DFT results

barium magnesium sulfide (BaMgS2) (Pnma) by r2SCAN+rVV10 → net magnetic moment 0.0 μB/atom
V9Fe4B2 (Cmmm) by r2SCAN meta-GGA → net magnetic moment 0.0 μB/atom